[non-SCC DFTB (tight binding)] fluorite-type SiO2: ΔE relative to C2 = 1569 meV/atom